Simulation summary

[HSE] orthorhombic Ag3Sn, +3% shear deformation between [010] and [001]: calculated E_g = 0.00 eV [experimental value: unstrained Ag3Sn (Pmmn): band gap = 0 eV (a metal, no gap)]
[r²SCAN] Pb3Mg2Se5 [R-3m], (11-20) biaxial strain, ε = +1%: calculated E_g = 0.54 eV
[HSE] MgMn4S3Se2 [R3m] (remark: not the ground state): calculated E_g = 1.74 eV
[revTPSS] Ge4SiC5 [Cm], +1% strain applied along the [010] axis: calculated E_g = 0.00 eV